With r2SCAN molecular dynamics, we obtain for the O primary knock-on atom (PKA) in IGZO (InGaZnO4) (layered, Ga/Zn-ordered structure, axes b < a < c, bonded to 1 Ga and 3 In, 182-atom cell at 0 K, kicked about 3° off [-100], 28° from pointing at a bonded neighbour, on a line that passes 1.1 Å from the In atom 2.0 Å ahead, one trajectory after a recoil of 22.6 eV) (remark: may be off, as a trajectory didn't conserve energy well) a kinetic energy of the struck atom (at 2.73 fs) of 21.28 eV, a kinetic energy of the struck atom (at 4.09 fs) of 19.07 eV, a kinetic energy of the struck atom (at 5.49 fs) of 15.44 eV, a kinetic energy of the struck atom (at 8.55 fs) of 9.83 eV, a kinetic energy of the struck atom (at 12.28 fs) of 12.35 eV and a kinetic energy of the struck atom (at 18.81 fs) of 9.06 eV.

With r2SCAN molecular dynamics, we obtain for the O primary knock-on atom (PKA) in hafnium oxide (HfO2) (monoclinic baddeleyite structure, axes a < b < c, β = 99°, bonded to 3 Hf, 192-atom cell at 0 K, kicked along [0.28 -0.91 -1], 45° from pointing at a bonded neighbour, on a line that passes 0.3 Å from the O atom 2.5 Å ahead, one trajectory after a recoil of 39.1 eV) (remark: the pseudopotentials are a few % off in the closest collision) a kinetic energy of the struck atom (at 2.59 fs) of 35.88 eV, a kinetic energy of the struck atom (at 3.64 fs) of 32.74 eV, a kinetic energy of the struck atom (at 5.83 fs) of 24.47 eV, a kinetic energy of the struck atom (at 8.3 fs) of 18.31 eV, a kinetic energy of the struck atom (at 12.83 fs) of 3.18 eV and a kinetic energy of the struck atom (at 19 fs) of 0.59 eV.